First-principles data

| Compound | Symmetry | Case | Functional | Result |
|---|---|---|---|---|
| MnFeCo2 | P4/mmm | - | DFT-r2SCAN | bulk elastic modulus 205 GPa |
| Nb3 O10 Sr2 Tl1 | P4/mmm | - | r2SCANh | calculated band-gap energy 2.73 eV |
| Ni7 Te1 | I4/m | - | DFT-r2SCAN | E_form 0.01 eV per atom |
| B12 Ir2 Ni11 | C2/m | - | DFT-r2SCAN | average volume per atom 8.4 Å³ per atom |
| S25 Ta3 V10 | P-3m1 | - | DFT-r2SCAN | max. atomic moment 1.73 μB; magnetisation μ_0M 0.19 T; spin polarization ratio at the Fermi energy (absolute value) 100 %; energy of the lowest non-ferromagnetic order relative to the ferromagnetic state -21 meV per magnetic atom |
| Ag2CdGeSe4 | P-42m | neutral Ge vacancy, Ge-rich | r2SCAN+rVV10 | defect formation enthalpy ΔH_f 3.25 eV |
| CsMgScSe2S | P2/m | - | r2SCAN+rVV10 | average volume per atom 24.9 Å³ per atom |
| Cs3YF6 | Ia-3 | - | r2SCAN+rVV10 | bulk elastic modulus 28 GPa |
| In2 Si1 Te1 | I-42d | H_i center | r2SCAN, against HSE06's band edges | donor ionization energy 0.09 eV; E_A − E_V 0.92 eV; deepest defect level measured from the nearest band edge 0.09 eV; formation energy of H_i⁺ at the VBM 0.74 eV |
| Al3 As5 Sn1 Zn1 | C222 | - | DFT-r2SCAN | net magnetization 0.00 μ_B/atom |
| H8 K2 Zn3 | Pc | - | DFT-HSE06 | calculated minimum direct band gap 4.72 eV |
| Cs1 P3 Sn1 Th1 | Cmcm | - | DFT-r2SCAN | ε_elec from r2SCAN 7.15 |
| disilver chromate | Pnma | (010) surface, slab: large | the study of adsorption in HSE06 (starting from r2SCAN's structures) | ΔE_ads(OH) at the HSE06 level 1.93 eV |
| C3 Ga1 N1 Si3 | R3m | - | DFT-r2SCAN | average volume per atom 10.6 Å³ per atom |
| Pt2 Sc1 Zn1 | Fm-3m | - | DFT-r2SCAN | E_form -0.99 eV per atom |
| sodium plumbite | Cmcm | - | HSEsol | net magnetization 0.00 μ_B/atom |